Simulation summary

A15 Ta<sub>3</sub>Sn, +1% biaxial strain in the (110) plane | CHGNet 0.3.0 (machine-learned potential) | strain energy per atom: 1.722 meV per atom | mean in-plane normal stress in the tension-positive convention: 1.442 GPa